PBE+D3(BJ)-ATM run on Y2InN3 (P-3m1), 10 GPa finished: frequency of the lowest Γ-point optical mode (negative values denote imaginary frequencies) = 110.9 1/cm, direction-averaged optical dielectric constant = 8.873
DFT (PBE) run on LiNbO2 (P63/mmc), (0001) biaxial strain, ε = +3% finished: direction-averaged hole mass mh (harmonic mean) = 0.568 m_0
DFT (PBEsol) run on tetragonal CsO2, -3.6% biaxial (001) strain at constant perpendicular cell length finished: frequency of the lowest Γ-point optical mode (negative values denote imaginary frequencies) = 162.2 1/cm
DFT (PBEsol) run on Hg2O (Pn-3m), in the unit cell of Ag2O finished: mean NN distance = 2.037 Å, mean bond length between the Hg site and its 2 nearest neighbours = 2.037 Å
DFT (PBE) run on VCo4Ni3Si4 (Pm) finished: density of electronic states g(E) within roughly 0.4 eV on either side of the Fermi level = 0.854 states/eV per atom
DFT (PBEsol) run on Si3GeN4SeO (P1), (100) biaxial strain, ε = +0.75% finished: calculated bandgap = 3.51 eV
DFT (PBEsol) run on TiVO4 (I-4m2), 12 GPa finished: volumetric strain = -7.222 %
DFT (LDA) run on ordered AlSe0.5S0.5, two-dimensional (2D) nanosheet (remark: without LO-TO splitting) finished: highest phonon wavenumber at q = 0 (without LO–TO splitting) = 480 1/cm
DFT (PBE) run on CuCo2O4 spinel (remark: doubtful) finished: density of electronic states g(E) within roughly 0.4 eV on either side of the Fermi level = 0.620 states/eV per atom, near-EF spin polarization = -44.37 %
MACE-MPA-0 (machine-learned potential) run on CoPtNi2 (Pmmm) finished: compression modulus = 208 GPa
PET-OMAD-S (machine-learned potential) run on Pt2Pd2GeSi3 (Pm) finished: compression modulus = 164 GPa
DFT (PBEsol) run on AuCo4In3 (P-6m2), at 2.5 GPa finished: volumetric strain = -2.481 %